Calculated properties

crystal & symmetry & case & functional & remark & result \\
\hline
scandium rhodium gallium silicide Sc3RhGa3Si2 & No. 189 & - & DFT-r2SCAN & - & electronic density of states near the Fermi level (within about 0.2 eV) 0.278 states/eV per atom \\
La3Zn8GaIn3 intermetallic & No. 1 & far pair & SOGGA & doubtful: it includes the strain energy of another functional's geometry & binding energy Eb of the defect pair (negative for attraction) 0.011 eV \\
titanium selenide Ti5Se4 & No. 87 & Nb_Ti (7-fold site), 1 in 15 & DFT-r2SCAN & - & lattice parameter a 9.696 Å; cell parameter along the c axis 3.491 Å; average distance from the impurity site to the 7 nearest atoms 2.700 Å; volumetric strain based on volume per atom 0.181 % \\
Ge2Si13As & No. 1 & far pair & DFT-HSE06 & - & calculated width of the largest electronic gap close to EF 0.700 eV; calculated E_LUMO − E_HOMO 0.000 eV \\
Ta3Mo intermetallic & No. 51 & - & DFT-HSE06 & doubtful: it includes the strain energy of another functional's geometry & formation energy -0.1 eV per atom \\
nickel vanadium oxide Ni3V2O8 & No. 64 & Zr_V, 1 in 4 & DFT (LDA) & - & total magnetization of the cell 11 μB; largest atomic spin magnetic moment 1.438 μB \\
NbVAu10 & C2/m & - & DFT-HSE06 & not the ground state & electronic density of states near the Fermi level (within about 0.4 eV) 0.323 states/eV per atom; spin polarisation near the Fermi level -10.09 %; largest atomic spin magnetic moment 2.679 μB \\
Cr3Fe2Al6 intermetallic & No. 71 & - & MACE-MPA-0 (machine-learned potential) & - & max. Γ phonon freq. (computed cell) 288.3 cm⁻¹ \\
ordered ZnS0.25Se0.25Te0.5 & No. 82 & - & DFT-r2SCAN & - & lattice parameter a 5.819 Å; cell parameter along the c axis 11.62 Å \\
FeRh2Al8 & - & (001) film, about 11 Å thick (on the ordered crystal's own axes), with In for the outermost Al & DFT-r2SCAN & doubtful & WF 4.4 eV \\
Ag2In2S3O & No. 6 & - & SevenNet-l3i5 (machine-learned potential) & - & VRH shear modulus G 16.51 GPa; modulus of elasticity (Hill average) 42.78 GPa; max. Γ phonon freq. (computed cell) 458.5 cm⁻¹; ν_VRH 0.296; longitudinal sound velocity vl (polycrystalline) 3.209 km/s; polycrystalline transverse sound velocity 1.728 km/s \\
HfTiRh6 & P4/mmm & neutral Rh-on-Ti antisite, 32-atom cell, from the pure elements & r²SCAN+rVV10+SOC & - & energy of formation 2.8 eV \\